crystal	case	theory	remark	result
freestanding (101)-oriented tetragonal HfO2 (P42/nmc) thin film with a thickness of 5 cation layers	indexing cell 3.6 Å × 3.6 Å × 5.2 Å, NH3 uptake of 1 per 45 Å² per side	r²SCAN+rVV10	not checked against measurements; it may have no barrier to the lower form; only metastable	mean cation q_Bader (cation layer 1 from the surface, two-face average) 2.64 e; mean cation q_Bader (cation layer 2 from the surface, two-face average) 2.67 e; mean cation q_Bader (cation layer 3 from the surface, two-face average) 2.67 e
a free-standing (111) film of 5 cation layers cut from polar orthorhombic (Pca21) ZrO2	polar axis c, 1×2 cell, with 3 × (OH⁻ added on the positive face and H⁺ added on the negative face) per 92 Å² cell	r²SCAN+rVV10	not checked against measurements	avg. cation Bader charge, cation layer no. 1 from positive polar face 2.65 e; avg. cation Bader charge, cation layer no. 2 from positive polar face 2.68 e; avg. cation Bader charge, cation layer no. 3 from positive polar face 2.68 e; avg. cation Bader charge, cation layer no. 4 from positive polar face 2.68 e; avg. cation Bader charge, cation layer no. 5 from positive polar face 2.65 e
slab model of the orthorhombic Pca21 Hf0.5Zr0.5O2 (001) surface (free-standing, 6 cation layers)	polar axis c, Hf and Zr in alternate planes, with 2 × (O added as a peroxide) on each face per 26 Å² cell, faces named by its polarization as cut	r²SCAN+rVV10	not checked against measurements; the film left that phase as it relaxed, and what it became depends on the search	avg. cation Bader charge, cation layer no. 1 from positive polar face 2.63 e; avg. cation Bader charge, cation layer no. 2 from positive polar face 2.67 e; avg. cation Bader charge, cation layer no. 3 from positive polar face 2.66 e; avg. cation Bader charge, cation layer no. 4 from positive polar face 2.66 e; avg. cation Bader charge, cation layer no. 5 from positive polar face 2.66 e; avg. cation Bader charge, cation layer no. 6 from positive polar face 2.61 e